DFT results

Within CHGNet 0.3.0 (machine-learned potential), Hf₂WVO₈ in Cmmm (+2% biaxial strain in the (100) plane) is found to have a strain energy of 10.55 meV per atom and a mean in-plane stress σ∥ (positive = tensile) of 6.990 GPa.

Within Stillinger-Weber (force field), Cd₄HgZnS₆ in Cm is found to have a wavenumber of the lowest-lying optical phonon at the Brillouin zone centre (negative if imaginary) of 70.97 1/cm.